Calculated properties

When an H atom (of a hydroxyl; nearest O at 0.971 and 2.13 Å; its O has Ga at 1.89 Å (which has 4 O), Zn at 2.01 Å (5 O)) at interstitial H (charge +1; as a hydroxyl; nearest metals Zn at 2.2 Å, Ga at 2.4 Å, In at 2.7 Å, Ga at 2.8 Å and In at 2.9 Å) in InGaZnO4 with an amorphous structure is calculated with DFT (r2SCAN) (remark: such values missed their lab check, which had only other elements; a learned potential made the glass), the C_Q(²H) is 0.282 MHz and the electric field gradient asymmetry parameter is 0.04.